First-principles data

| Crystal | Space group | System | Functional | Calculated min. direct gap [eV] |
|---|---|---|---|---|
| tetragonal TlGaSe<sub>2</sub> | I4/mcm, #140 | (100) facet, 4.0-Å-thick slab | WC | 0.844 |